Calculated properties

## I4₁/amd Sn(100)/P6/mmm MgB₂(10-11), lattice match 2
r2SCAN+rVV10 results
work of separation: 1.51 J m⁻²
shortest film–substrate distance: 2.36 angstrom
contact potential difference Φ(film) − Φ(substrate): 0.420 eV